Simulation summary

Formula  Symmetry  Theory  Result
tetragonal CuCd2GaTe4 (101)  No. 82  r2SCAN+rVV10  surface formation energy 0.56 J/m2
tetragonal NiCd4Zn3Sn8Sb16  No. 82  r2SCANh  heat of formation -0.09 eV atom⁻¹
monoclinic Sr2MgWO6  No. 14  an optimally tuned hybrid (PBE-based, with a spin-orbit correction)  computed band gap indirectness (E_dir − E_g) from the optimally tuned hybrid 0.00 eV
tetragonal Sc3Ru2Zn  No. 123  revTPSS  mean atomic volume 16.8 A^3/atom